K4SnGeSe2Te2 (Pm) | DFT-r2SCAN | mean distance from Sn to its nearest neighbour: 2.578 Å | mean distance from Ge to its nearest neighbour: 2.399 Å
CsSnFBr2 (P2_1/m) | DFT-HSE06 | mean distance from Sn to its nearest neighbour: 2.038 Å